DFT results

HfS2Br2 (space group C2/m), two-dimensional structure, 2 layers
functional: HSE06+D3
calculated min. direct gap: 2.734 eV

(11-20) Pb2CdSnSe4 surface (space group R3m), 10.5 Å film
functional: r2SCAN
calculated min. direct gap: 0.806 eV

La2SeF2Cl2 (space group R-3m), two-dimensional structure, 1 layer
functional: r²SCAN+rVV10
calculated min. direct gap: 3.098 eV

gallium monoxide (space group Immm)
functional: OFR2
calculated min. direct gap: 1.799 eV